Simulation summary

the gas-phase ligand exchange PtCl2(CO)2 + In(CH3)3 → Pt(CH3)Cl(CO)2 + In(CH3)2Cl by transition-state theory with Eckart tunneling on ωB97M-V//ωB97X-D3(BJ) (remark: not checked against measurements) -> log10 of the reaction probability per collision (100 °C, high-pressure limit) -10.0, log10 of the reaction probability per collision (200 °C, high-pressure limit) -9.2, log10 of the reaction probability per collision (300 °C, high-pressure limit) -8.7, log10 of the reaction probability per collision (400 °C, high-pressure limit) -8.4
the gas-phase oxidative addition Pt(CH3)2(CO)2 + HBr → PtH(CH3)2Br(CO)2 by transition-state theory with Eckart tunneling on ωB97M-V//ωB97X-D3(BJ) (remark: this method missed its lab check on rates; may be far slower at low pressure) -> log10 of the reaction probability per collision (100 °C, high-pressure limit) -19.1, log10 of the reaction probability per collision (200 °C, high-pressure limit) -15.9, log10 of the reaction probability per collision (300 °C, high-pressure limit) -13.8, log10 of the reaction probability per collision (400 °C, high-pressure limit) -12.3
Nb(CH3O)F4 + CH3OH → Nb(CH3O)2F3 + HF (gas-phase protonolysis) by transition-state theory with Eckart tunneling on ωB97M-V//ωB97X-D3(BJ) (remark: this method missed its lab check on rates; overstated, as the saddle lies below the reactants) -> log10 of the reaction probability per collision (100 °C, high-pressure limit) -5.4, log10 of the reaction probability per collision (200 °C, high-pressure limit) -5.5, log10 of the reaction probability per collision (300 °C, high-pressure limit) -5.5, log10 of the reaction probability per collision (400 °C, high-pressure limit) -5.4
SiCl2I2 + HI → SiClI3 + HCl (gas-phase protonolysis) by transition-state theory with Eckart tunneling on ωB97M-V//ωB97X-D3(BJ) (remark: this method missed its lab check on rates) -> log10 of the reaction probability per collision (100 °C, high-pressure limit) -29.3, log10 of the reaction probability per collision (200 °C, high-pressure limit) -24.0, log10 of the reaction probability per collision (300 °C, high-pressure limit) -20.6, log10 of the reaction probability per collision (400 °C, high-pressure limit) -18.1